HSE06-D3(BJ)//r²SCAN+rVV10 gives the reaction O-Ge(OEt)3* + Te(SiMe3)2 → O-Ge(OEt)2(Te(SiMe3))* + SiMe3(OEt) (ligand swap with a co-reactant; following O-H* + Ge(OEt)4 → O-Ge(OEt)3* + EtOH; the grafted Ge is bonded to one O of the surface) on (101) face of α-cristobalite (SiO2) bearing 4.9 single silanols (≡Si–OH) per square nanometre (periodic cell with a 1.63 nm² cross section) (remark: not checked against measurements) a transition-state energy above the adsorbed reactants of 1.55 eV, a barrier height measured from the separated reactants of 0.76 eV, a reverse activation barrier E_a,r with respect to the adsorbed products of 2.24 eV and an overall barrier height including desorption, max(E_j − E_i) over all states i and later states j of 1.55 eV.
HSE06-D3(BJ)//r²SCAN+rVV10 gives the etch step (*Ge)2(*GeH)Ge(SH) + HCl(g) → (*Ge)2(*GeH)GeCl + H2S(g) (HCl replacing SH) on Ge(100)-(2×1) surface with one SH and one H per dimer (all SH on the same side of the dimer row) (at the Ge initially bonded to S at 2.27 Å and to Ge at 2.45, 2.46 and 2.51 Å, breaking its 2.27 Å bond, 1.28 nm² cell) (remark: r2SCAN+rVV10 missed its lab check on barriers) an intrinsic activation barrier (referenced to the adsorbed reactants) of 0.88 eV, an energy of the transition state with respect to the infinitely separated reactants of 0.48 eV and a reverse activation barrier with respect to the adsorbed final state of 0.87 eV.